Computed values

[GGA-PBEsol] Li6CdTl5 (#156), Ge at the Tl position (Ge_Tl) (site 5 of 5), 1 in 15: ΔE_sub = 0.08 eV
[GGA-PBE] TaNbAs2O10 (#99): ΔHf = -1.92 eV per atom
[HSE06@PBE] InAlPAs (#160), (11-20) facet, 6.1 Å film: CBM depth below vacuum = 4.60 eV
[GGA-PBEsol] Cu2In2SSe3 (C2) (remark: doubtful: it includes the strain energy of another functional's geometry): ΔHf = -0.43 eV per atom